Calculated properties

At the HISS level, Co4Pd3Ni3 in P3m1 (-2% uniaxial strain along [11-20]) shows a calculated Eg of 0.0 eV.